Computed values

Formula & Symmetry & Theory & Phonon free energy F$_{ph}$(50 K) [meV/atom] & Phonon free energy F$_{ph}$(100 K) [meV/atom] & Phonon free energy F$_{ph}$(200 K) [meV/atom] & Phonon free energy F$_{ph}$(298 K) [meV/atom] & Phonon free energy F$_{ph}$(600 K) [meV/atom] & Phonon free energy F$_{ph}$(1000 K) [meV/atom] \\
\hline
škáchaite (CaCo(CO$_3$)$_2$) & - & r2SCAN+U & 103 & 102 & 94 & 80 & 7 & -139 \\
Co2 Na7 O6 Rb1 & C2/m, No. 12 & r2SCAN+U & 46 & 43 & 29 & 6 & -106 & -313 \\
Cu2 Ga1 La1 O7 Sr2 & Ima2, No. 46 & DFT-r2SCAN & 53 & 51 & 39 & 18 & -83 & -275 \\
3R-niobium disulphide & R3m, No. 160 & r2SCAN+rVV10 & 47 & 45 & 33 & 13 & -91 & -287 \\
Ca1 K4 Np3 O12 & Im$\bar{3}$m, No. 229 & DFT-r2SCAN & 49 & 46 & 32 & 9 & -101 & -305 \\
tetragonal CsAuCl3 perovskite & I4/mmm & r2SCAN+rVV10 & 21 & 13 & -17 & -58 & -228 & -514 \\
O8 Sn1 Sr1 V2 & C2/c, No. 15 & DFT-r2SCAN & 73 & 71 & 60 & 43 & -45 & -217 \\
C3 In2 N6 & R$\bar{3}$c, No. 167 & DFT-r2SCAN & 109 & 108 & 99 & 84 & 6 & -145 \\
Cr1 Nb2 S6 & C2/m, No. 12 & r2SCAN+rVV10 & 43 & 41 & 27 & 4 & -108 & -314 \\
Ti3InO & Cmcm & DFT-r2SCAN & 47 & 45 & 33 & 12 & -94 & -292 \\
Gd3FeO6 & Cmc21 & r2SCAN+U & 57 & 55 & 45 & 26 & -70 & -254 \\
Ag1 Ga1 Ge1 Se4 & I$\bar{4}$, No. 82 & r2SCAN+rVV10 & 27 & 21 & -3 & -38 & -188 & -446 \\
Cr2 Se4 V1 & C2/m, No. 12 & DFT-r2SCAN & 33 & 30 & 14 & -14 & -140 & -367 \\
MgBeS2 & Cm & DFT-r2SCAN & 58 & 57 & 48 & 31 & -59 & -236 \\
lithium nickelate & C2/m, No. 12 & r2SCAN+U & 71 & 71 & 65 & 53 & -20 & -171 \\
2H-CuInO2 & P63/mmc & DFT-r2SCAN & 57 & 55 & 42 & 21 & -80 & -271 \\